Computed values

HISS predicts that a neutral Ti vacancy in YTiNO$_2$ [I2$_1$2$_1$2$_1$] (supercell size: 40 atoms) (remark: doubtful) has a theoretical widest gap near the Fermi level of 1.984 eV. HSE06 predicts that Bi substituting for Sn in SnGaF5 [C2/c] (25% Bi) has a theoretical widest gap near the Fermi level of 2.134 eV, a theoretical gap between filled and empty levels of 1.440 eV, a net spin moment of the cell of 1 μB and a largest spin moment on one atom of 0.178 μB. DSH gives CdS [Cm] a theoretical widest gap near the Fermi level of 2.645 eV and a theoretical gap between filled and empty levels of 2.645 eV. Experiment gives CdS (wurtzite, P63mc) a band gap of 2.45 eV. PBEsol gives a substitutional Ge impurity at the Mg site in MgAl$_2$O$_4$ [I4$_1$/amd] (1 in every 4 substituted) (remark: doubtful) a theoretical widest gap near the Fermi level of 2.347 eV. HSE06 gives a substitutional Pb impurity at the Tl site (site 1 of 2) in Tl$_6$SBr$_4$ [P4/mnc] (1 in every 24 substituted) a theoretical widest gap near the Fermi level of 2.127 eV and a largest spin moment on one atom of 0.070 μB. HISS gives Ga5Al3P8 [Cm] a theoretical widest gap near the Fermi level of 2.537 eV and a theoretical gap between filled and empty levels of 2.537 eV. HISS gives a neutral S vacancy (site 5 of 5) in MgZn$_5$S$_5$Se [Pm] (supercell size: 24 atoms) a theoretical widest gap near the Fermi level of 2.570 eV and a theoretical gap between filled and empty levels of 2.570 eV. r²SCAN+D3(BJ)-ATM gives a substitutional In impurity at the Ga site (site 2 of 3) in Ga$_2$AlSb$_3$ [Pmm2] (1 in every 8 substituted) a theoretical widest gap near the Fermi level of 0.672 eV and a theoretical gap between filled and empty levels of 0.672 eV.